DFT results

## SnO2 (100)/Ba3As2O8 (01-12) interface
r2SCAN+rVV10 results
interface separation energy: 1.13 J/m²
minimum distance across the interface d_min: 2.11 Å
interface dipole potential: 2.21 eV

## Au (111)/GeF2 (101) interface
r2SCAN+rVV10 results
remark: this method failed a lab check: work of separation
interface separation energy: 0.527 J/m²

## InSbS3 (001)/RbTmS2 (10-14) interface
r2SCAN+rVV10 results
interface separation energy: 0.668 J/m²
minimum distance across the interface d_min: 2.78 Å
interface dipole potential: 1.03 eV

## MgO (100)/cubic HfO2 (111) interface
r2SCAN+rVV10 results
interface separation energy: 1.11 J/m²
minimum distance across the interface d_min: 2.01 Å
interface dipole potential: -1.15 eV

## rhombohedral Al2O3 (01-12)/InGaZnO4 (11-20) interface
r2SCAN+rVV10 results
interface separation energy: 1.53 J/m²
minimum distance across the interface d_min: 1.78 Å
interface dipole potential: 0.310 eV

## α-W (110)/Os (10-11) interface, lattice match 3
r2SCAN+rVV10 results
interface separation energy: 6.57 J/m²
minimum distance across the interface d_min: 2.49 Å
junction contact potential: -0.319 eV

## hexagonal GaN (10-10)/NdNbO4 (110) interface, lattice match 2
r2SCAN+rVV10 results
interface separation energy: 1.42 J/m²
minimum distance across the interface d_min: 1.89 Å
interface dipole potential: 1.89 eV

## cubic LaAlO3 (110)/Bi2Te2S (0001) interface
r2SCAN+rVV10 results
interface separation energy: 0.355 J/m²
minimum distance across the interface d_min: 3.19 Å
interface dipole potential: 0.00835 eV

## rhombohedral Al2O3 (0001)/GaAs (111)B interface
r2SCAN+rVV10 results
interface separation energy: 1.62 J/m²
minimum distance across the interface d_min: 1.89 Å
interface dipole potential: -0.823 eV

## Rh (001)–Y2Si2O7 (110) (thortveitite type) interface
r2SCAN+rVV10 results
remark: this method failed a lab check: a work of adhesion's change between two substrates
work of interfacial separation per unit area: 1.35 J/m²
work of adhesion (limited to the metal's work of cohesion): 1.35 J/m²
Young–Dupré contact angle: 124 °

## I4/mmm Cs2HgO2(001) on Fm-3m LiF(100)
r2SCAN+rVV10 results
interface separation energy: 0.260 J/m²
minimum distance across the interface d_min: 2.01 Å
interface dipole potential: -1.84 eV

## Fm-3m CaO(100) on F-43m BN(110)
r2SCAN+rVV10 results
interface separation energy: 0.417 J/m²
minimum distance across the interface d_min: 2.88 Å
interface dipole potential: -0.296 eV